α-cristobalite SiO2(101) with 4.9 single silanols per nm², C atom (in C6H6N; bonded to H and 2 C; one of 5 alike) of the adsorbed product of the step OH* + aniline → NHPh* + H2O, coverage 0.61 per nm² by PBEsol ΔSCF on r2SCAN+rVV10 geometries (remark: not checked against measurements; the product may have lower forms) => core-level C 1s binding-energy shift (relative to C bonded to H and 2 C in gaseous aniline, C-C 1.39 to 1.40 Å) 0.00 eV